DFT results

Ga2TaSbO8 in #65 by r2SCAN + spin-orbit coupling -> valence spin splitting 0.00 meV, valence spin splitting coefficient α 0.00 eV Å, conduction spin splitting 0.00 meV, conduction spin splitting coefficient α 0.00 eV Å
Rb2PdBr4Cl2 in #139 by r2SCAN + spin-orbit coupling -> valence spin splitting 0.00 meV, valence spin splitting coefficient α 0.00 eV Å, conduction spin splitting 0.00 meV, conduction spin splitting coefficient α 0.00 eV Å
AuAlS2 in #9 by r2SCAN + spin-orbit coupling -> valence spin splitting 18 meV, valence spin splitting coefficient α 0.36 eV Å, conduction spin splitting 38 meV, conduction spin splitting coefficient α 0.87 eV Å
RbSrBiBr6 in #163 by r2SCAN + spin-orbit coupling -> valence spin splitting 0.00 meV, valence spin splitting coefficient α 0.00 eV Å, conduction spin splitting 0.00 meV, conduction spin splitting coefficient α 0.00 eV Å